Li5Ag4Sb3 (P3m1), (10-11) surface
functional: DFT (r2SCAN)
E_surf: 0.48 J m⁻²

(001)-oriented Cr2TiSiB4 surface (No. 47)
functional: DFT (r2SCAN)
E_surf: 1.86 J m⁻²

(10-12)-oriented SnIr surface (No. 189)
functional: DFT (r2SCAN)
E_surf: 1.43 J m⁻²

(011)-oriented TiCo3O8 surface (No. 14)
functional: DFT (r2SCAN)
E_surf: 1.28 J m⁻²

Ag2Zn2ThSiO4(AsO4)2 (I41/acd), (100) surface
functional: DFT (r2SCAN)
remark: may be polar
E_surf: 0.88 J m⁻²

Be2PCl (I-42d), (213) surface
functional: DFT (r2SCAN)
remark: may be polar
E_surf: 0.63 J m⁻²

(010)-oriented Bi2O5Te surface (No. 8)
functional: DFT (r2SCAN)
E_surf: 0.41 J m⁻²

(010)-oriented beta-B2O3 surface (No. 36)
functional: DFT (r2SCAN)
E_surf: 0.63 J m⁻²
experiment: B2O3 (phase not stated): mean surface energy 0.096 J/m² (solid)

(111)-oriented Sn4Ba surface (No. 63)
functional: DFT (r2SCAN)
E_surf: 0.38 J m⁻²

(01-2)-oriented Nb3Ta5Al8Na16O40 surface (No. 1), another termination
functional: DFT (r2SCAN)
E_surf: 1.28 J m⁻²

LiNbO3-type ZnTiO3 (R3c), (11-20) surface
functional: DFT (r2SCAN)
E_surf: 1.35 J m⁻²

(001)-oriented Mo4TiMgCs2O16 surface (No. 2)
functional: DFT (r2SCAN)
remark: may be polar
E_surf: 0.70 J m⁻²